Simulation summary

Cu (copper) (Fm-3m), C-P pair (interstitial C and P on Cu's site), supercell of 108 sites, d_pair = 1.75 Å, no host neighbors in common, CN(C–Cu) = 4 by DFT-r2SCAN -> displacement of P off the lattice site 0.53 Å